Calculated properties

## Pt1 V4 [#69], at 12 GPa
hybrid DFT (HSE06) results
density of states within about 0.2 eV of the Fermi level: 0.715 states/eV per atom
shear modulus (Hill average): 57.47 GPa
Young's modulus (Hill average): 161.2 GPa
Poisson's ratio (Hill average): 0.402
longitudinal speed of sound in a polycrystal: 5.844 km/s
transverse speed of sound in a polycrystal: 2.363 km/s

## Mo3Cr2 [P4/mmm]
DFT (r2SCAN) results
density of states within about 0.2 eV of the Fermi level: 0.559 states/eV per atom

## RuRh [P-3m1], +3% uniaxial strain along [11-20], other dimensions held
optB88-vdW results
density of states within about 0.2 eV of the Fermi level: 1.241 states/eV per atom

## Cu1 Hf1 Ir2 [#123]
hybrid DFT (HSE06) results
density of states within about 0.2 eV of the Fermi level: 0.546 states/eV per atom
mean Fermi velocity: 4.862 10⁵ m/s